First-principles data

formula & symmetry & system & theory & remark & mean electron mass [electron masses] \\
\hline
zinc cadmium tantalum nitride Zn$_{3}$CdTa$_{2}$N$_{6}$ & No. 5 & - & vdW-DF-C09 & - & 0.45 \\
CuC$_{4}$N$_{2}$H$_{4}$Cl$_{2}$ & No. 12 & - & HISS & doubtful & 1.93 \\
Sn$_{3}$ZrS$_{7}$Se & No. 6 & 2D sheet, 2 layers & HISS & - & 0.34 \\
NaLi2WO3F3 & R3 & - & r²SCAN & - & 5.71 \\
LiFrPo & No. 129 & - & optB86b-vdW & - & 0.14 \\
Ca4H2F2Br3Cl & Fmm2 & - & r2SCAN+D3(BJ) & - & 0.66 \\
ZrHf$_{3}$S$_{2}$Se$_{6}$ & No. 6 & 2D sheet, 2 layers & LDA & doubtful & 0.36 \\
Al$_{5}$P$_{2}$Sb$_{3}$ & No. 44 & - & PBEsol & - & 0.36 \\
Sn$_{2}$BO$_{3}$Cl & No. 150 & - & HSE06 & doubtful & 1.03 \\
Rb$_{2}$Cs$_{2}$TeSe & No. 74 & - & PBEsol & - & 0.31 \\
Bi4SnSiO10 & Cm & - & optB88-vdW & - & 0.65 \\
thallium rhenium bromide Tl$_{2}$ReBr$_{6}$ & No. 12 & 2D sheet, 2 layers & r2SCAN+rVV10 & not the ground state & 0.85 \\
Ca$_{2}$CsO$_{6}$I & No. 146 & - & r²SCAN & - & 0.70 \\
InSbTe$_{3}$ & No. 62 & 2D sheet, 3 layers & BEEF-vdW & - & 0.36 \\
RbCsGeCl$_{3}$Br & No. 38 & - & LDA & - & 0.26 \\
SbNS & No. 14 & - & rev-vdW-DF2 & doubtful & 0.63 \\